First-principles data

- monoclinic Ga<sub>5</sub>ZnAg<sub>6</sub> (C2/m), neutral antisite silver on the gallium sublattice (next to 6 Ag and 6 Ga), relative to the pure elements, supercell of 36 atoms: DFT-PBEsol formation energy -0.03 eV
- tetragonal Ti<sub>4</sub>HfN<sub>4</sub> (I4/m), (001)-oriented surface, slab thickness = 6.3 Å: DFT-PBEsol work function 2.74 eV
- orthorhombic InAuPt<sub>2</sub>La<sub>3</sub>Mg<sub>2</sub> (Amm2), (010)-oriented surface, slab thickness = 13.2 Å: hybrid DFT (HSE06) calculated band gap 0.00 eV
- rhombohedral InY<sub>2</sub>P (R-3m), (11-20)-oriented surface, slab thickness = 5.8 Å: DFT-PBEsol work function 3.22 eV
- HfSe3, sheet: hybrid DFT (HSE06) calculated widest gap near the Fermi level 1.296 eV, calculated gap between filled and empty levels 1.296 eV
- monoclinic Bi<sub>2</sub>Sb<sub>2</sub>S<sub>2</sub>TeSe<sub>3</sub> (Cm): DFT (LDA) (remark: doubtful: it includes the strain energy of another functional's geometry) energy of mixing from BiSbSTe2 and BiSbSSe2 in the Cm structure 19.24 meV/atom
- rhombohedral Sn<sub>4</sub>AuNi<sub>2</sub> (R-3m), lithium on the gold site, sublattice concentration 1/4: r2SCAN+SOC (remark: doubtful: it includes the strain energy of another functional's geometry) substitution energy 0.08 eV
- trigonal In<sub>8</sub>Se<sub>7</sub>S (P3m1), neutral selenium vacancy (site 2 of 7), relative to the pure elements, supercell of 48 atoms: rVV10 formation energy 2.14 eV
- monoclinic Ba<sub>2</sub>SbSnP (P2<sub>1</sub>/m), (100)-oriented surface, slab thickness = 22.1 Å: DFT (LDA) surface energy 0.42 J/m²
- 2H-ScCuO2 (P63/mmc): M05 calculated widest gap near the Fermi level 4.667 eV, calculated gap between filled and empty levels 4.667 eV [experimental value: ScCuO2 (phase not stated): optical gap 3.3 eV]
- rhombohedral NbKO<sub>3</sub> (R-3), (10-11)-oriented surface, slab thickness = 9.1 Å: rev-vdW-DF2 (remark: doubtful: it includes the strain energy of another functional's geometry) surface energy 0.53 J/m²
- monoclinic GaInAg<sub>2</sub>Se<sub>2</sub>Te<sub>2</sub> (C2), (100)-oriented surface, slab thickness = 6.2 Å: hybrid DFT (HSE06) mean distance to the nearest neighbour 2.517 Å, distance between the film's outermost nuclei 6.453 Å, shortest distance between two atoms 2.398 Å
- TaV2Ge6 (C222): MACE-MPA-0 (machine-learned potential) volume 15.3 Å³ per atom
- monoclinic TiBr<sub>2</sub> (C2/m), two-dimensional structure, 2-layer: rev-vdW-DF2 ionization potential 4.54 eV
- cubic ZrLa<sub>7</sub> (Fm-3m), lutetium on the lanthanum site (next to 12 La), sublattice concentration 1/28: hybrid DFT (HSE06) density of states within about 0.4 eV of the Fermi level 1.257 states/eV per atom
- cubic Mn<sub>5</sub>Ge<sub>3</sub> (Im-3m): PET-OMat-S (machine-learned potential) volume 12.1 Å³ per atom